## In3Li2Mg2P5 (space group I-4m2, #119)
r²SCAN results
electronic permittivity by r2SCAN: 8.23

## HMgSbSr (space group P3m1, #156)
r²SCAN results
electronic permittivity by r2SCAN: 7.67

## CsCuO (space group Cmcm)
r²SCAN results
electronic permittivity by r2SCAN: 3.81

## InTeCl (space group Pnnm)
r²SCAN results
electronic permittivity by r2SCAN: 5.79